Calculations on Au$_2$Al$_2$S$_3$Te (C2) with HSE06 yield a harmonic average of the effective mass of holes over crystal directions of 0.593 m_e.